First-principles data

[ωB97M-V//ωB97X-D3(BJ)] gaseous WPhCl5, name: pentachloro(phenyl)tungsten (remark: not checked against measurements): vertical ionization energy = 9.09 eV, first adiabatic ionization energy = 8.65 eV